Simulation summary

Task: estimate the r²SCAN+rVV10 result for a Pt adatom on Rh(111) (remark: this method missed its lab check on metal adatoms; the slab's magnetism may be an artefact).
Answer: adatom binding energy relative to the free atom (negative = bound) -4.956 eV

Task: estimate the r²SCAN with semicore states result for a Ga atom (bonded to 4 O at 1.80 to 1.99 Å) in a-Ga-Zn-O (cation ratio Ga:Zn = 2:1) (quenched structure 4, no defects) (remark: such values missed their lab check; a learned potential made the glass).
Answer: ⁷¹Ga quadrupole coupling constant (C_Q) 29.6 MHz

Q: What does binary-encounter-Bethe (BEB) theory on G0W0 levels//ωB97X-D3(BJ) give for gaseous Ni(acac) (name: (acetylacetonato)nickel) (remark: not checked against measurements)?
A: The maximum total electron-impact ionization cross section is 20.5 Å² and the electron energy at the peak of the ionisation cross section is 88 eV.

Q: What does DFT (r2SCAN) give for Pt migration by the vacancy mechanism in Ta2C (P-3m1) (on Ta's site, paired with a vacancy of Ta) (remark: not checked against measurements; activation energies built on it missed their lab check)?
A: The in-plane migration barrier, (001) plane is 3.07 eV, the upper bound on the migration barrier for three-dimensional diffusion is 5.46 eV and the maximum saddle-point energy of the dopant-moving jumps, with the lowest dopant–vacancy pair as zero is 2.07 eV.

Q: What does r²SCAN+rVV10 on r²SCAN geometries give for an extra Ir atom in organosilicate glass (SiCOH) with CH2 as a quarter of its bridges (charge +1, Fermi level at mid-gap, mean over cells' lowest sites) (remark: not checked against measurements; the glass is a bond-switching model)?
A: The solution energy relative to bulk Ir is 4.35 eV and the E_sol vs. isolated Ir atom is -3.23 eV.

Task: estimate the PBEsol on HSE06 geometries result for the complex formed by interstitial vanadium and gold on a lattice site in Si (charge +1, spin 1/2, about C2v symmetry, nucleus: Si with 4 Si at 2.36 to 2.37 Å, 7.07 Å from the atom with the most spin, mean of 2 alike) (remark: the ground state is unsure; may be spin-contaminated; the isotropic part lacks core polarization).
Answer: ²⁹Si Fermi contact term 17.0 MHz and b(²⁹Si) (A∥ = a + 2b) 2.95 MHz

Q: What does r²SCAN on HSE06 geometries give for the (Zn_Al–C_Al) defect complex in corundum (Al2O3) (charge +3, spin 3/2, about C3 symmetry, nucleus: Al with 6 O at 1.84 to 2.00 Å, 1.86 Å from the atom with the most spin, mean of 3 alike) (remark: a state with opposed spins is lower; the ground state is unsure)?
A: The aluminum-27 nuclear quadrupole coupling eQV_zz/h is 2.28 MHz and the Voronoi spin population of the atom is -0.006 electrons.

Task: estimate the rev-vdW-DF2 result for Ti in place of one Ni atom 1.4 Å below the Al-terminated NiAl(100) surface (remark: this method missed its lab check on pure metals; the clean slab may be magnetic; metastable, as a structure with a displaced host atom lies lower).
Answer: substitution energy ΔE_sub (Ti source: solid Ti, Ni sink: bulk ferromagnetic Ni) 1.21 eV

Q: What does DFT (r2SCAN) give for the (V_As–N_As) defect complex in GaAs (charge +3, atom: As with 4 Ga at 2.45 to 2.51 Å, 3.9 Å from the defect)?
A: The ground-state Bader charge of As is -0.66 e and the change in As Bader charge relative to the perfect crystal is 0.01 e.

Task: estimate the r²SCAN+rVV10 result for an α-In2Se3-type In2S3 bilayer with the fourfold sides facing outward, sliding AbBcA BaCcB → AbBcA CbAaC (P = 1 GPa along the layer normal, ABC notation starting at the bottom, uppercase for anion sites) (remark: this method missed its lab check; a layer's own planes slip at some shifts, so it may keep its form only by symmetry).
Answer: shear DW width (FK model) 2.90 nm

Task: estimate the DFT-LDA result for a parallel bilayer of GaSe-type AlTe in AbbA AbbA stacking (sites lettered from the bottom, anions in capitals) (remark: not checked against measurements).
Answer: total energy minus that of the AbbA BccB stacking sequence 71.05 meV per unit cell and vertical separation between the closest atomic planes of neighboring layers 4.178 Å

Q: What does PBEsol on HSE06 geometries give for the point defect Ba_Zr in monoclinic ZrO2 (No. 14) (q = -1, S = 1/2, approximately C1 symmetry) (remark: this charge is never the stable one)?
A: The sum of Ba atomic spin populations is 0.03 electrons, the sum of O atomic spin populations is 0.99 electrons and the sum of Zr atomic spin populations is -0.01 electrons.

Task: estimate the rev-vdW-DF2 result for an ordered monolayer of the carboxylic acid C9H18O2 (R-COOH → RCOO* + ½ H2, R = octyl) on bare (110)-oriented RuAl surface (coverage 5.32 molecules nm⁻², 2 per surface cell) (remark: this kind of calculation missed its lab check; r2SCAN+rVV10's magnetism here may be an artefact; such tilts were far too large).
Answer: average tail tilt angle from the surface normal 32 deg

Q: What does LAK on r²SCAN geometries give for an O atom (bonded to 1 In, 1 Ga and 1 Zn; 3.10 Å from the defect) at interstitial H (charge -1; as a hydroxyl; nearest metals Zn at 2.5 Å, Ga at 2.5 Å, Ga at 2.6 Å, Zn at 2.9 Å and Ga at 3.1 Å) in amorphous In-Ga-Zn oxide (In:Ga:Zn = 1:2:1) (remark: such values missed their lab check; a learned potential made the glass; it may ionize in a larger cell; metals trap two of the electrons, and in HSE06 such forms are almost never as stable as charge +1; includes a lasting rearrangement of the glass)?
A: The ¹⁷O quadrupole coupling constant (C_Q) is 4.52 MHz.

Q: What does DD-r²SCAN give for the (Li_i–Sr_Hf) defect complex in monoclinic HfO2 (net spin moment: 1 μB for charge 0, 0 μB for charge -1, metastable defect configuration for charge -1) (remark: one charge is never the lowest (negative U); from an extrapolated curve; such values missed their lab check)?
A: The Franck–Condon relaxation energy in charge state 0 after a vertical transition from charge state -1 is 1.42 eV and the HR factor, q = 0, starting at the q = -1 geometry is 53.

Task: estimate the r²SCAN ΔSCF on r²SCAN+rVV10 geometries result for an Al atom (in AlCl; bonded to Cl, and to 3 N of the surface) of reacted AlCl3 (split into AlCl (on N) and 2 × Cl (on Si)) on bare β-Si3N4(10-10) (coverage 0.76 per nm²) (remark: not checked against measurements; other products may be lower).
Answer: aluminum 2p3/2 core-electron binding energy shift (ΔCEBE) from Al bonded to 3 Cl in gaseous AlCl3 -2.39 eV, Al 2p3/2 BE shift, initial-state part (reference: Al bonded to 3 Cl in gas-phase AlCl3) -0.95 eV and final-state component ΔE_final of the Al 2p3/2 shift from Al bonded to 3 Cl in AlCl3 gas -1.44 eV